According to LAK, tetragonal Ga₂YLaO₆ in I4̄2m, tetragonal (remark: doubtful: it includes the strain energy of another functional's geometry) has an energy of mixing ΔE_mix (reference states: LaGaO₃ and YGaO₃, both in space group I4/mcm) of 1.406 meV per atom.